First-principles data

| crystal | space group | method | result |
|---|---|---|---|
| Au1 F1 O1 | R-3 | r2SCAN+D4 | magnetic moment 0.00 μB per atom |
| LuYAl2O6 | R3 | r²SCAN | computed band gap 6.02 eV |